First-principles data

Q: What does r2SCAN+rVV10//rev-vdW-DF2 give for CH₃CH₂O adsorbed on the Ru(0001) surface with 2.5 preadsorbed acetylacetonate ligands per nm² (1.59 nm² cell, acac: acetylacetonate) (remark: the same calculation in rev-vdW-DF2 missed its lab check on clean surfaces; an adsorbed state may be short-lived)?
A: The formation energy (against CH4(g), H2O(g) and H2(g)) is 1.21 eV.